formula; space group; case; functional; remark; result
gas-phase DEA reaction InCl₃(NH₃) + e⁻ → InCl₂(NH₃)⁻ + Cl; -; -; B2GP-PLYP-D3(BJ)//ωB97X-D3(BJ); not checked against measurements; reaction threshold energy from thermochemistry at 0 K 1.22 eV
OH-terminated a-SiO₂, 4.1 OH/nm²; -; etch step (*O)3Si(OH) + HCl(g) → (*O)3SiCl + H2O(g) (HCl replacing OH), Si site, starting Si-O bonds (Å): 1.60, 1.63, 1.64, 1.64, cell 1.45 nm²; RPBE//r2SCAN+rVV10; "not checked against measurements; one patch of a glass that a learned potential made; one site of one small amorphous model; the surface is metastable, as it has a lower form"; "binding energy of the reactant on the surface before reaction (negative if bound) -0.03 eV; energy change of reaction, separated reactants to products after desorption 0.17 eV; ΔE_rxn (separated reactants → separated products, most favourable site found) 0.12 eV; reaction energy with products still adsorbed, relative to the separated reactants 0.65 eV; E_des(product) -0.47 eV"
gas-phase reaction Al(CH3CH(CH2)CH3)Cl2 → AlCl2 + CH3CH(CH2)CH3; -; -; a collision-limit estimate on ωB97M-V//PBE0-D3(BJ) with Lindemann falloff; not checked against measurements; common logarithm of an upper bound to k in s⁻¹ at 300 °C, N₂ bath gas at 100 Pa -11.8
C₂H₆* → C₂H₅* + H* on the Si-terminated CoSi₂(111) surface; -; -; RPBE//rev-vdW-DF2; not checked against measurements; surface reaction energy ΔE, each adsorbate in its own cell 0.18 eV
Ti on Al sites at the (211) twin boundary in θ-CuAl₂; -; areal solute density 1/0.74 nm⁻²; r2SCAN; not checked against measurements; solute segregation energy to the energetically preferred site from a substitutional site in bulk CuAl₂ (negative if bound) -0.57 eV
wurtzite AlN; P6₃mc; hydrogen–nitrogen complex (Hᵢ–Nᵢ), charge +1, spin 1/2, about C1 symmetry, nucleus: N with 4 Al at 1.85 to 1.90 Å, 2.77 Å from the atom with the most spin; DD-PBE0 on HSE06 geometries; -; "isotropic part of the nitrogen-14 hyperfine tensor 3.86 MHz; axial part b of the ¹⁴N hyperfine interaction (A∥ = a_iso + 2b) 1.39 MHz; ¹⁴N quadrupole coupling constant e²qQ/h -0.45 MHz; N↑ − N↓ in the atom's Voronoi cell 0.023 electrons"
Sr-Mg compound SrMg; Pm3̄m; r2SCAN-relaxed structure; r2SCAN + Boltzmann transport with a constant mean free path; this method missed its lab check; "apparent charge-carrier density from the modulus of the mean Hall constant at 295 K 5.81 ×10²² cm⁻³; μ_Hall/ℓ (T = 295 K, MFP ℓ in nm) 0.751 cm²/(V s)"
rhodium silicide RhSi; Pnma; nitrogen interstitial (Nᵢ); r2SCAN; -; "ΔV_rel, 192-site supercell 9.9 Å3; distance from the point-defect atom to the closest silicon atom 1.73 angstrom; Q_Bader(N), defect atom -2.13 e"
Re(0001) with 8.6×10¹⁴ F/cm² on its terrace; -; etch step *ReF3 + *F → ReF4(g) (the Re is an adatom, and takes F from the terrace), 1.05 nm² slab cell; r2SCAN+rVV10; "not checked against measurements; the open-shell product is less sure"; largest cumulative energy rise from any state to a later one on the reaction and desorption pathway 3.94 eV
unimolecular decomposition of HfCl₂(NH₂)(g) to HfCl(NH₂)(g) and Cl(g); -; -; CCSD(T)//ωB97X-D3(BJ); "not checked against measurements; the spin-orbit correction may lower a closed shell slightly too much"; D_0 5.06 eV
elementary step SiHF₂* → SiF₂* + H* over the silicon-terminated (021) facet of C49-phase TiSi₂ (axis convention a < c < b); -; -; RPBE//rev-vdW-DF2; the barrier may be too low, as DFT didn't follow the whole path; Ea from the adsorbed reactant 0.56 eV
In₂O₃ with an amorphous structure; -; "O atom (bonded to 4 In; 2.92 Å from the defect) at an O vacancy holding one H (charge +1; as H on metal; the missing O was bonded to 3 In; nearest metals In at 2.1 Å, In at 2.3 Å, In at 3.1 Å, In at 3.7 Å and In at 3.9 Å)"; HSE06 on r2SCAN geometries; "such values missed their lab check; a learned potential made the glass; includes a lasting rearrangement of the glass"; ¹⁷O quadrupole coupling constant (C_Q) -3.28 MHz
gas-phase dissociative ionization e⁻ + GaH3(NHMe2) → GaH2(NHMe2) + H⁺ + 2 e⁻; -; -; r2SCAN-D4//ωB97X-D3(BJ); not checked against measurements; reaction threshold energy from thermochemistry at 0 K 17.05 eV
Ag substituting for Al at the Σ5 (310)[001] symmetric tilt grain boundary in RuAl with the CsCl structure; -; Al-site substitution at the loosest site, GB area per solute 0.84 nm²; r2SCAN; not checked against measurements; segregation energy relative to a substitutional site in bulk RuAl (negative = favorable segregation) -1.67 eV
bare NiAl(110) following oxygen adsorption, 1.1 × 10¹⁴ cm⁻² O added; -; reaction O(g) → O(surface), 0.92 nm² slab cell; RPBE//r2SCAN+rVV10; r2SCAN+rVV10 missed its lab check; mean reaction energy between zero coverage and this coverage -5.56 eV
Mo; Im3̄m; free-standing (100) nanofilm (thickness 0.63 nm), slab of 4 atomic layers, ordered N adlayer (10.1 atoms/nm²) on the top surface, 300 K, transport along [001], projected onto atomic spheres; r2SCAN; "magnetic here, unlike the bulk, perhaps spuriously; functionals differ widely on its moments"; "fraction of the ballistic conductance carried by the adsorbed N atoms 3.5 %; fraction of the ballistic conductance carried by layer 1 from the top 29.3 %; fraction of the ballistic conductance carried by layer 2 from the top 17.7 %; fraction of the ballistic conductance carried by layer 3 from the top 12.5 %; fraction of the ballistic conductance carried by layer 4 from the top 37.0 %"
wurtzite ZnO with Mg on 50% of the cation sites; -; (0001) film at +2% biaxial strain, one quasi-random Zn24Mg24O48 cell, uniform polarization reversal through the layered hexagonal structure; LDA; not checked against measurements; "polarization reversal barrier 71.1 meV per formula unit; ΔE between final and initial polarization states, E_final − E_initial, with dopants kept on their original sites 0.0 meV per formula unit"
solid Ir(C6H10)(C5H5) (C6H10 has SMILES C=C(C)C(=C)C); -; molecular crystal, space group P21/c, Z = 4 in the primitive cell, hypothetical structure based on the Co analogue; rev-vdW-DF2; this method missed its lab check on differences between like compounds; Δ_subE_ZPE -3.1 kJ/mol
a-InGaZnO₄ (cooling rate 270 K/ps); -; "In atom (with a share of the trapped electrons; neighbours O at 2.16, 2.20, 2.25 and 2.30 Å; nearest metal Zn at 2.64 Å; 5.22 Å from the defect) at interstitial H (charge -1; as a hydroxyl; nearest metals Ga at 2.5 Å, Ga at 2.6 Å, Zn at 2.6 Å, Ga at 2.8 Å and Zn at 2.9 Å)"; r2SCAN; "a learned potential made the glass; it may ionize in a larger cell; metals trap two of the electrons, and in HSE06 such forms are almost never as stable as charge +1"; number of s electrons gained within the atom's sphere on introducing the defect 0.13
Au monomer on Al(111); -; -; transition-state theory on r2SCAN+rVV10; "this method missed its lab check on barriers; only a scale, as the barrier is under 3 kT"; "single-path hopping rate in the most favourable direction at 250 °C 7.2e+10 s⁻¹; single-path hopping rate in the most favourable direction at 400 °C 1.4e+11 s⁻¹"
polar orthorhombic (Pca21) ZrO2 with V on 12.5% of the cation sites and N on 6.25% of the anion sites; -; stress-free, one quasi-random Zr28V4O60N4 cell; HSE06; "not checked against measurements; the polar phase is strongly distorted; a more distorted form of the stress-free polar phase is lower"; calculated band gap (counting any defect levels) 3.89 eV
cubic MgO (110) slab model (rock salt, Fm-3m, 9 cation layers, no substrate); -; pristine surface; HSE06 on r2SCAN+rVV10 geometries; "not checked against measurements; the k-mesh can miss a band edge"; electron affinity measured from the bulk EC to the mean of the two surface vacuum levels -0.28 eV
gas-phase reaction SbF3 + H2O → SbF2(OH) + HF; -; -; CCSD(T)//PBE0-D3(BJ); "not checked against measurements; the barrier from the reactants' complex may be much higher"; enthalpy of activation, ΔH‡, at T = 298 K for a single step, with separated reactants as the zero of enthalpy 31.6 kJ/mol
bare copper(111); -; inhibitor layer of (diethylamino)trimethylsilane (bound by SiMe3(NEt2) → SiC7H18N* + ½ H2), in-plane cell area 1.48 nm²; r2SCAN+rVV10; "this method missed its lab check on layers' densities and losses; the full layer is unfavourable at 200 °C and 100 Pa; this layer may not form"; saturated surface coverage, with filling stopped when sites run out or the energy gain per further molecule is more than 0.5 eV below that of the first 1.3 molecules per nm²
*SiCl₂I₂ → *SiClI₂ + *Cl on the Ni/Si-terminated NiSi(111) facet; -; -; rev-vdW-DF2; not checked against measurements; surface reaction energy ΔE, each adsorbate in its own cell -1.72 eV
amorphous InGaO_x (In/Ga = 2/1); -; "Ga atom (with a share of the trapped electrons; neighbours O at 1.88, 1.95 and 1.98 Å; nearest metal In at 2.60 Å; 2.37 Å from the defect) at interstitial H (charge -1; as a hydroxyl; nearest metals Ga at 2.4 Å, In at 2.7 Å, In at 2.8 Å, In at 2.8 Å and In at 3.2 Å)"; r2SCAN; "a learned potential made the glass; it may ionize in a larger cell; metals trap two of the electrons, and in HSE06 such forms are almost never as stable as charge +1"; number of s electrons gained within the atom's sphere on introducing the defect 0.14
freestanding Hf₀.₅Zr₀.₅O₂ membrane with (001) faces and 3 cation layers, derived from the polar oIII polymorph (Pca2_1); -; polar axis c, Hf and Zr in alternate planes, 1×2 cell, with 1 × (O²⁻ added on the positive face and O²⁻ taken off on the negative face) per 53 Å² cell, faces named by its polarization as cut; r2SCAN+rVV10; "not checked against measurements; the film left that phase as it relaxed, and what it became depends on the search"; "average M–O_2c bond length on the negative polar face 2.03 angstrom; avg. O Bader charge (bound to 2 cations, negative polar face) -1.28 e; average M–O_3c bond length on the negative polar face 2.09 angstrom; avg. O Bader charge (bound to 3 cations, negative polar face) -1.31 e; average M–O_4c bond length on the negative polar face 2.22 angstrom; avg. O Bader charge (bound to 4 cations, negative polar face) -1.36 e"
substitutional Bi on the S site in freestanding 2H-MoS₂ monolayer; -; -; HSE06; "a lower bound, as the guest's own compounds aren't counted; not checked against measurements"; "neutral defect formation energy under Mo-rich conditions, with μ_Bi referenced to solid Bi 1.13 eV; neutral defect formation energy under S-rich conditions, with μ_Bi referenced to solid Bi 2.59 eV"
ZnO:Al (P63mc, [Al] = 2.6×10²¹ cm⁻³, 6.25% of Zn sites); -; without spin-orbit coupling, periodic arrangement of neutral dopant atoms, undoped bulk r2SCAN cell dimensions; TASK on r2SCAN geometries; not checked against measurements; Fermi level referenced to the CBM in the charged, jellium-compensated undoped cell with as many conduction electrons 1.741 eV
zinc-blende AlAs; F-43m; F on As's site, neutral, F relaxed off the site, like an interstitial beside a vacancy, 1e20 defects/cm³; PBEsol (partly with r2SCAN force constants) + T-matrix and Boltzmann transport; the same calculation in r2SCAN missed its lab check; "LTC at 300 K with a 20 nm boundary MFP 5.39 W/m-K; LTC at 300 K with a 100 nm boundary MFP 9.56 W/m-K; LTC at 300 K with a 1000 nm boundary MFP 15.6 W/m-K"
gas-phase reaction Cr(Me-amd)3 → Cr(Me-amd)2 + Me-amd; -; Me-amd: N,N'-dimethylacetamidinato; ωB97M-V//PBE0-D3(BJ); not checked against measurements; "enthalpy of bond dissociation at 298 K 269.3 kJ/mol; free energy change ΔG for the reaction at 298 K, 1 bar 219 kJ/mol; free energy change ΔG for the reaction at 500 K, 1 bar 181 kJ/mol; free energy change ΔG for the reaction at 700 K, 1 bar 142 kJ/mol"
reaction of adsorbed Ta(C₂H₅)F₄ with adsorbed H to form adsorbed TaF₄ and adsorbed C₂H₆ on the Al-terminated (110) facet of Al₃Ta; -; -; harmonic transition-state theory on rev-vdW-DF2; this method missed its lab check on barriers; log10 of the site-normalized backward rate constant in s⁻¹ at unit coverages, 300 °C 1.8